First-principles data

## a-Hf-Si-O (cation ratio Hf:Si = 68:32)
r2SCAN+rVV10 results
remark: a learned potential made the glass
harmonic heat capacity (100 K): 0.133 J/(g K)
harmonic heat capacity (150 K): 0.199 J/(g K)
harmonic heat capacity (200 K): 0.251 J/(g K)
harmonic heat capacity (250 K): 0.292 J/(g K)
harmonic heat capacity (300 K): 0.324 J/(g K)
harmonic heat capacity (400 K): 0.368 J/(g K)

## Fe-Y-B metallic glass (18 at.% Y and 15 at.% B, balance Fe)
r2SCAN results
remark: a learned potential made the glass
harmonic heat capacity (500 K): 0.436 J/(g K)
harmonic heat capacity (600 K): 0.442 J/(g K)

## a-Se-Ge (6 at.% Ge, balance Se)
r2SCAN+rVV10 results
remark: a learned potential made the glass
harmonic heat capacity (100 K): 0.228 J/(g K)
harmonic heat capacity (150 K): 0.267 J/(g K)
harmonic heat capacity (200 K): 0.286 J/(g K)
harmonic heat capacity (250 K): 0.296 J/(g K)
harmonic heat capacity (300 K): 0.302 J/(g K)
harmonic heat capacity (400 K): 0.309 J/(g K)

## amorphous Al60La40 oxide
r2SCAN+rVV10 results
remark: a learned potential made the glass
harmonic heat capacity (100 K): 0.191 J/(g K)
harmonic heat capacity (150 K): 0.288 J/(g K)
harmonic heat capacity (200 K): 0.365 J/(g K)
harmonic heat capacity (250 K): 0.425 J/(g K)
harmonic heat capacity (300 K): 0.471 J/(g K)
harmonic heat capacity (400 K): 0.532 J/(g K)